Computed values

Compound & Case & Method & Remark & C_Q(⁶⁷Zn) [MHz] \\
\hline
gallium zinc oxide (amorphous, 1 Ga per 1 Zn) & Zn atom (bonded to 4 O at 1.95 to 2.05 Å) (the lower in coupling of 2 such), defect-free, quenched sample 5 & LAK on r2SCAN geometries & such values missed their lab check; a learned potential made the glass & 14.2 \\
gallium zinc oxide (amorphous, 1 Ga per 5 Zn) & Zn atom (bonded to 4 O; 2.52 Å from the defect) at interstitial H (charge +1; as a hydroxyl; nearest metals Zn at 2.5 Å, Zn at 2.5 Å, Zn at 2.6 Å, Zn at 2.8 Å and Zn at 2.9 Å) & HSE06 on r2SCAN geometries & such values missed their lab check; a learned potential made the glass; includes a lasting rearrangement of the glass & 27.8 \\
amorphous In-Zn oxide (In:Zn = 1:5) & Zn atom (bonded to 4 O at 1.94 to 2.03 Å) (the 3rd highest in coupling of 3 such), defect-free, quenched sample 6 & r2SCAN with semicore states & such values missed their lab check; a learned potential made the glass & 13.1 \\
indium zinc oxide (amorphous, 1 In per 2 Zn) & Zn atom (bonded to 4 O; 3.83 Å from the defect) at interstitial H (charge -1; as a hydroxyl; nearest metals Zn at 2.5 Å, Zn at 2.6 Å, Zn at 2.7 Å, Zn at 2.8 Å and Zn at 2.9 Å) & LAK on r2SCAN geometries & such values missed their lab check; a learned potential made the glass; it may ionize in a larger cell; metals trap two of the electrons, and in HSE06 such forms are almost never as stable as charge +1; includes a lasting rearrangement of the glass & 16.2 \\